According to r2SCAN+rVV10, AlCoCl6 [C2] has a mean layer spacing of 5.729 Å. At the DFT-HSE06 level, Al3Pt2Sr2(1 0 0) [C2/m] (t_film = 14.6 Å) shows a workfunction of 2.97 eV. According to r2SCAN+rVV10, InCuTiMg [P4mm] has a ΔHf of -0.13 eV/atom. According to vdW-DF2, a neutral As-on-B antisite defect (As_B) (next to 1 P) in B6P3AsSb2 [Cm] (pure-element reservoirs, 36-atom supercell) (remark: doubtful: it includes the strain energy of another functional's geometry) has a ΔEf of 4.88 eV. According to PBEsol+DMFT, Au2Co8TiSc [P-4m2] has a max. long-lived d moment (PM state) of 0.780 μ_B, a maximum short-time (τ = 0) d-shell moment of 1.631 μ_B and a mass enhancement factor of 2.279. At the r2SCAN+rVV10 level, a neutral Mn-on-In antisite defect (Mn_In) in TaInMn2O6 [R3] (supercell size: 40 atoms) shows a cell spin magnetic moment of 6 μ_B and a largest local magnetic moment (spin contribution) of 4.317 μ_B. According to DFT-PBEsol, a thin (10-10)-oriented layer of Pt2Ir (roughly 12 Å in thickness, a {211} face of the cubic parent, outermost platinum substituted with palladium) has a mean nearest-neighbour (NN) spacing of 2.667 Å, a thickness d from the bottommost to the topmost atom of 10.99 Å and a nearest-neighbour separation between a substitutional atom and the host film of 2.667 Å. According to PET-OMAD-S (machine-learned potential), the (11-20) surface of TaWN [P3m1] (7.6 Å film) has a specific surface energy of 2.65 J/m^2. According to OFR2, a thin (001)-oriented layer of Ge3Te4 (t ≈ 12 Å, outermost Te atoms replaced with S) (remark: doubtful) has a DOS within ~0.2 eV of EF of 0.355 states/eV per atom. According to PET-OMat-S (machine-learned potential), Ag2Co3 [P3m1] has an elastic constant C44 of 27.01 GPa and a Hill-averaged Poisson ratio of 0.359. At the r2SCAN+SOC level, a neutral Pd-site vacancy (V_Pd) (next to 4 Ag and 8 Pd) in AgAuPd6 [P4/mmm] (supercell size: 32 atoms) shows a DOS within ~0.4 eV of EF of 1.126 states/eV per atom. According to DFT-PBEsol, P substituting for As in La2Pt3As [Fmmm] (1 in 6) has a DOS within ~0.4 eV of EF of 0.494 states/eV per atom.